Computed values

Calculations on an In atom (bonded to 5 O; 3.46 Å from the defect) at an O vacancy holding one H (charge +1; as H on metal; the missing O was bonded to 1 In, 2 Ga and 1 Zn; nearest metals Ga at 1.8 Å, Zn at 2.2 Å, In at 2.4 Å, Ga at 3.1 Å and Zn at 3.5 Å) in amorphous In-Ga-Zn-O (In:Ga:Zn = 2:3:1) with HSE06 on r2SCAN geometries (remark: such values missed their lab check, which had only other elements; a learned potential made the glass; includes a lasting rearrangement of the glass; the sign means little, as η is near 1) yield a ¹¹⁵In quadrupolar coupling constant C_Q of -129 MHz.
Calculations on the reaction Ru(PhEt)(chd)(g) + 5/2 CH3OH(g) → Ru(s) + 7 C2H4(g) + 5/2 CO(g) (PhEt: ethylbenzene, chd: 1,3-cyclohexadiene) with CCSD(T) with measured sublimation enthalpies yield a heat of reaction at 298 K (ΔH) of 4.11 eV.